Calculated properties

## intermediate in the aqueous oxidation of the In-As bond of In(OH)2(H2O)-AsH2 (a cluster model of InAs) by Br2, 3 further explicit waters, etchant at 1 mol/L, multistep oxidation; at this point: with the bond whole and no new group other than water on the metal after the oxidant has split
ωB97M-V/SMD//B3LYP-D4 results
In-As Wiberg bond order (bond to the leaving group): 0.38
intrinsic atomic orbital charge on the central In: 1.53 e
intrinsic atomic orbital charge on the leaving As: 0.48 e

## intermediate 2 of the aqueous InCl₂(H₂O)-AsH₂ + HF reaction (In-As bond breaking, cluster model of InAs), 3 further explicit waters, etchant at 1 mol/L, a path on which the metal first binds the new group; at this point: with the bond whole and a new group other than water on the metal
ωB97M-V/SMD//B3LYP-D4 results
In-As Wiberg bond order (bond to the leaving group): 0.52
intrinsic atomic orbital charge on the central In: 1.23 e
intrinsic atomic orbital charge on the leaving As: 0.30 e
In-F Wiberg bond order (new bond): 0.37

## the first transition state in the aqueous oxidation of the In-As bond of In(OH)2(H2O)-AsH2 (a cluster model of InAs) by HO2⁻, 3 further explicit waters, etchant at 1 mol/L, multistep oxidation; at this point: As-O forms and O-O breaks
ωB97M-V/SMD//B3LYP-D4 results
remark: probably too high, as this functional overestimates saddles with a long O-O bond
In-As Wiberg bond order (bond to the leaving group): 0.80
intrinsic atomic orbital charge on the central In: 1.33 e
intrinsic atomic orbital charge on the leaving As: -0.02 e

## the third intermediate in the aqueous cleavage of the In-As bond of In(OH)2(H2O)-AsH2 (a cluster model of InAs) by H2SO4, 3 further explicit waters, etchant at 1 mol/L, its parts already together, a path on which the metal first binds the new group; at this point: with the bond whole and a new group other than water on the metal
ωB97M-V/SMD//B3LYP-D4 results
In-As Wiberg bond order (bond to the leaving group): 0.60
intrinsic atomic orbital charge on the central In: 1.42 e
intrinsic atomic orbital charge on the leaving As: 0.33 e

## the intermediate in the aqueous cleavage of the In-As bond of InCl2(H2O)-AsH2 (a cluster model of InAs) by acid hydrolysis with H3O⁺, 3 further explicit waters, etchant at 1 mol/L, hydrolysis; at this point: with the bond whole and no new group other than water on the metal
ωB97M-V/SMD//B3LYP-D4 results
In-As Wiberg bond order (bond to the leaving group): 0.56
intrinsic atomic orbital charge on the central In: 1.21 e
intrinsic atomic orbital charge on the leaving As: 0.32 e

## second transition state for In–As bond cleavage in In(OH)₂(H₂O)-AsH₂ (InAs cluster model) by HF in aqueous solution, 3 further explicit waters, etchant at 1 mol/L, a path on which the metal first binds the new group; at this point: 3 H transfers
ωB97M-V/SMD//B3LYP-D4 results
In-As Wiberg bond order (bond to the leaving group): 0.72
intrinsic atomic orbital charge on the central In: 1.41 e
intrinsic atomic orbital charge on the leaving As: 0.03 e

## fourth transition state in the aqueous cleavage of the In-As bond of In(OH)2(H2O)-AsH2 (a cluster model of InAs) by acetic acid, 3 further explicit waters, etchant at 1 mol/L, a path on which the metal first binds the new group; at this point: In-As breaks
ωB97M-V/SMD//B3LYP-D4 results
remark: the vibrations don't confirm a saddle
In-As Wiberg bond order (bond to the leaving group): 0.10
intrinsic atomic orbital charge on the central In: 1.56 e
intrinsic atomic orbital charge on the leaving As: 0.14 e

## third intermediate in the aqueous oxidation of the In-As bond of In(OH)2(H2O)-AsH2 (a cluster model of InAs) by H2O2 with H3O⁺, 3 further explicit waters, etchant at 1 mol/L, its parts already together, multistep oxidation; at this point: with the bond whole and a new group other than water on the metal after the oxidant has split
ωB97M-V/SMD//B3LYP-D4 results
In-As Wiberg bond order (bond to the leaving group): 0.62
intrinsic atomic orbital charge on the central In: 1.45 e
intrinsic atomic orbital charge on the leaving As: 0.81 e

## second transition state for In–As bond cleavage in In(OH)₂(H₂O)-AsH₂ (InAs cluster model) by H₂SO₄ in aqueous solution, 3 further explicit waters, etchant at 1 mol/L, its parts already together, a path on which the metal first binds the new group; at this point: 2 H transfers
ωB97M-V/SMD//B3LYP-D4 results
In-As Wiberg bond order (bond to the leaving group): 0.80
intrinsic atomic orbital charge on the central In: 1.38 e
intrinsic atomic orbital charge on the leaving As: 0.11 e

## third intermediate in the aqueous cleavage of the In-As bond of In(OH)2(H2O)-AsH2 (a cluster model of InAs) by acetic acid, 3 further explicit waters, etchant at 1 mol/L, a path on which the metal first binds the new group; at this point: with the bond whole and a new group other than water on the metal
ωB97M-V/SMD//B3LYP-D4 results
In-As Wiberg bond order (bond to the leaving group): 0.51
intrinsic atomic orbital charge on the central In: 1.43 e
intrinsic atomic orbital charge on the leaving As: 0.30 e

## third transition state for In–As bond cleavage in In(OH)₂(H₂O)-AsH₂ (InAs cluster model) by HCl in water, 3 further explicit waters, etchant at 1 mol/L, its parts already together, a path on which the metal first binds the new group; at this point: In-As breaks
ωB97M-V/SMD//B3LYP-D4 results
In-As Wiberg bond order (bond to the leaving group): 0.18
intrinsic atomic orbital charge on the central In: 1.44 e
intrinsic atomic orbital charge on the leaving As: 0.17 e

## intermediate in the aqueous oxidation of the In-As bond of InCl2(H2O)-AsH2 (a cluster model of InAs) by H2O2, 3 further explicit waters, etchant at 1 mol/L, multistep oxidation; at this point: with the bond whole and no new group other than water on the metal after the oxidant has split
ωB97M-V/SMD//B3LYP-D4 results
In-As Wiberg bond order (bond to the leaving group): 0.58
intrinsic atomic orbital charge on the central In: 1.18 e
intrinsic atomic orbital charge on the leaving As: 0.79 e